Simulation summary

RbHg2F8 (P-1) by r²SCAN -> distance between the nearest mercury and fluorine atoms 1.97 angstrom, distance between the nearest rubidium and fluorine atoms 2.89 angstrom